crystal  space group  case  functional  remark  result
SrGe2  P-3m1  (11-20) surface, 8.2 Å film  DFT (LDA)  doubtful: it includes the strain energy of another functional's geometry  surface energy γ 0.90 J m⁻²
beta-InGaO3(100)  -  film thickness 19.0 Å  SCAN  -  E_vac − E_VBM 7.02 eV
Cd2Zn4S3Te2Se  Cm  -  Stillinger-Weber (force field)  -  B0 72 GPa
ordered ScAl0.5Ga0.5O3  Cm  -  SCAN  doubtful: it includes the strain energy of another functional's geometry  E_f -3.33 eV per atom
ordered In0.4Al0.6P0.2As0.8(010)  Imm2  film thickness 6.2 Å  DFT-PBEsol  doubtful: the gap is so narrow that the bands may be crossed or inverted  computed lowest direct band-gap energy E_dir 0.506 eV
ordered Mg0.5Cd0.5ClBr  Cm  two-dimensional crystal, 1L  PBEsol+D3(BJ)  doubtful  CBM depth below vacuum 3.69 eV
AlInO3  R3c  (11-20) surface, 10.4 Å film  DFT-PBE  -  surface energy γ 1.19 J m⁻²
InGaAlAs3(11-20)  P3m1  film thickness 4.1 Å  PET-OMAD-S (machine-learned potential)  -  surface energy γ 0.54 J m⁻²
ordered Al0.5Ga1.5NP  Pm  -  DFT-PBEsol  -  a-axis lattice constant 5.647 angstrom; b lattice parameter 3.455 angstrom; c-axis lattice parameter 6.163 angstrom
ordered Zn0.25Cd0.75Te  P-43m  neutral Cd-on-Zn antisite defect, 32 atoms/cell  DFT (LDA)  -  average nearest-neighbor outward relaxation at the defect site 0.147 angstrom; maximum host-atom displacement Δr_max 0.147 angstrom
NbMoCN  P3m1  Sb dopant on a Nb site, substitution level 1/9  DFT-PBEsol  doubtful: it includes the strain energy of another functional's geometry  substitutional energy 5.11 eV
Cd2HgS2Se  Cm  -  DFT (LDA)  -  computed VBM–CBM gap 0.18 eV
ordered SnS0.5Se1.5  P-1  neutral Se vacancy defect (site 2 of 3), 24 atoms/cell  PBE+D3(BJ)  -  average nearest-neighbor outward relaxation at the defect site 0.031 angstrom; maximum host-atom displacement Δr_max 0.625 angstrom
Ga2AlBAs4(11-20)  P3m1  film thickness 5.8 Å  DFT-r2SCAN  -  E_vac − E_VBM 5.29 eV
ordered Ga0.5Al0.5As(11-20)  P3m1  film thickness 8.0 Å  DFT-PBE  -  E_vac − E_VBM 5.37 eV
Pt3Se2S4  -  two-dimensional crystal  PW91  doubtful: it includes the strain energy of another functional's geometry  enthalpy of mixing from the two-dimensional end members PtSe2 and PtS2 of the same structure type 3.671 meV atom⁻¹